Compound  Symmetry  measured  Functional  Result
orthorhombic NiB (nickel monoboride)  Cmcm  density = 7.195 g/cm³ (X-ray)  r2SCAN meta-GGA  density 7.31 g/cm³; energy above competing phases 2 meV/atom; cohesive energy 5.67 eV/atom; states at Fermi level 0.26 per eV per atom
tetragonal AgMg2AlS4  I-4  -  r2SCAN meta-GGA  density 2.95 g/cm³; energy above competing phases 24 meV/atom; cohesive energy 3.98 eV/atom
boron oxide-I  -  density = 2.56 g/cm³ (B2O3-I (hexagonal)), cohesive energy = 6.4718 eV per atom (hexagonal, 0 K)  r2SCAN meta-GGA  density 2.53 g/cm³; energy above competing phases -1553 meV/atom; cohesive energy 6.72 eV/atom
tetragonal NaHf12Ru10Bi4  P4/mmm  -  r2SCAN meta-GGA  density 12.29 g/cm³; energy above competing phases 30 meV/atom; cohesive energy 6.21 eV/atom; states at Fermi level 0.34 per eV per atom
CaSnO3  Pnma  density = 5.572 g/cm³ (perovskite type, X-ray cell volume)  r2SCAN meta-GGA  density 5.55 g/cm³; energy above competing phases -24 meV/atom; cohesive energy 5.27 eV/atom
HgCd2Te3  Cc  -  r2SCAN+rVV10  density 6.45 g/cm³; energy above competing phases 4 meV/atom; cohesive energy 2.20 eV/atom
tetragonal CaSc2O  P4/nmm  -  r2SCAN meta-GGA  density 3.11 g/cm³; energy above competing phases 94 meV/atom; cohesive energy 4.77 eV/atom; states at Fermi level 0.46 per eV per atom
triclinic Ga21Si2As21  P1  -  r2SCANh  density 5.19 g/cm³; energy above competing phases 26 meV/atom